Computed values

AM05 predicts that Zr2MoGe2 in P4/mbm has a volume of 17.4 Å³/atom.

DFT (r2SCAN) gives Zr4CN in I-4m2 a volume of 16.9 Å³/atom.